Simulation summary

benzene adsorbed on bare Ir(111), molecular adsorption, coverage 0.98 nm⁻² / r2SCAN+rVV10 / shortest bond from adsorbate C to surface Ir: 2.17 Å / largest change in C-C bond length on adsorption: 0.086 Å